Computed values

r2SCAN+rVV10 predicts that a Hf atom (in HfI2; bonded to 2 I, and to 3 O of the surface) of the adsorbed product of the step O-H* + O-HfI3* → (O)2HfI2* + HI (earlier: HfI4 binds at O-H and loses I as HI) on (-111)-oriented monoclinic HfO2 after surface hydroxylation (2.3 × 10¹⁴ terminal and 2.3 × 10¹⁴ bridging OH groups/cm²) (surface coverage 0.76 nm⁻²) (remark: the product may have lower forms) has a d_min(Hf–I) of 2.73 Å, a longest Hf–I bond of 2.93 Å, a closest Hf–O contact distance to the surface of 1.88 Å, a max. Hf-O bond length (adsorbate-substrate) of 2.12 Å and a height above the topmost non-hydrogen atom of the adsorbate-free surface of 0.5 Å. r2SCAN+rVV10 gives a Hf atom (in HfI3; bonded to 3 I, and to O of the surface) of reacted HfI4 (split into HfI3 (on O) and I (on Si)) on non-crystalline SiO2 carrying 4.1 Si-CH3 terminations per nm² of surface (surface coverage 0.69 nm⁻²) (remark: one small patch, and a learned potential made the glass; other products may be lower) a d_min(Hf–I) of 2.67 Å, a longest Hf–I bond of 2.69 Å, an interatomic distance of the Hf-O bond (adsorbate to substrate) of 1.90 Å and a height above the topmost non-hydrogen atom of the adsorbate-free surface of 1.2 Å. r2SCAN+rVV10 gives a Hf atom (in HfI3; bonded to 3 I, and to 3 O of the surface) of reacted HfI4 (split into HfI3 (on Al and O) and I (on Al)) on bare α-Al2O3(0001) (coverage 0.73 per nm²) (remark: other products may be lower) a d_min(Hf–I) of 2.90 Å, a longest Hf–I bond of 2.91 Å, a closest Hf–O contact distance to the surface of 2.03 Å, a max. Hf-O bond length (adsorbate-substrate) of 2.04 Å and a height above the topmost non-hydrogen atom of the adsorbate-free surface of 1.4 Å. r2SCAN+rVV10 gives a Hf atom (bonded to 4 I, and to N of the surface) of intact adsorbed HfI4 on Si3N4(0001) (β phase, NH2: 6.0 nm⁻², NH: 6.0 nm⁻²) (surface coverage 0.67 nm⁻²) a d_min(Hf–I) of 2.75 Å, a longest Hf–I bond of 2.81 Å, an interatomic distance of the Hf-N bond (adsorbate to substrate) of 2.20 Å and a height above the topmost non-hydrogen atom of the adsorbate-free surface of 2.2 Å.